Simulation summary

[rev-vdW-DF2] trigonal elemental selenium (P3_221, trigonal): me* = 0.09 m_0
[SevenNet-l3i5 (machine-learned potential)] indium gallium zinc oxide (R3m, rhombohedral): E_form = -1.64 eV per atom
[PBE] MoSi2-type Ti2Zn, (001)-oriented surface, t_film = 21.4 Å: WF = 4.04 eV
[PBE] Sn2GeSi (R3m, rhombohedral), (11-20)-oriented surface, H-terminated 4.3 Å slab: surface formation energy with respect to the bulk and H2 molecules = 0.328 J/m²